Calculated properties

r2SCAN + a Boltzmann size-effect model run on CsCl-type rhodium aluminide, single-crystalline, (001) top surface, I ∥ [100], specularity parameter p = 0 at all surfaces (remark: not checked against measurements; its bulk resistivity comes from a calculation that missed its lab check) finished: thin-film resistivity at 295 K (5 nm thick) = 32.9 μΩ cm, thin-film resistivity at 295 K (10 nm thick) = 19.4 μΩ cm, thin-film resistivity at 295 K (20 nm thick) = 12.0 μΩ cm
a mean-field microkinetic model on rev-vdW-DF2 (worse than guessing on published processes) run on thermal ALD of Ru on Ru(0001) from RuH2(PF3)4, then CH3CH2I, then H2, doses: 10 Pa for 2 s then 100 Pa for 10 s then 100 Pa for 10 s, with 5 s purges (remark: this model missed its lab check; by-products leave only because the model's crowding weakens their binding; unlimited, CVD-like growth from an endless supply of gas) finished: net Ru growth per cycle (400 °C) = 0.44 atoms/nm²
B2GP-PLYP-D3(BJ)//ωB97X-D3(BJ) run on the gas-phase dissociative electron attachment e⁻ + Hf(O)H2 → HfH2 + O⁻ (remark: not checked against measurements) finished: thermochemical threshold energy at 0 K = 6.68 eV
B2GP-PLYP-D3(BJ)//ωB97X-D3(BJ) run on non-resonant production of the Ba⁺/Br⁻ ion pair by electron impact on gaseous BaBr (remark: not checked against measurements) finished: thermochemical threshold energy at 0 K = 6.07 eV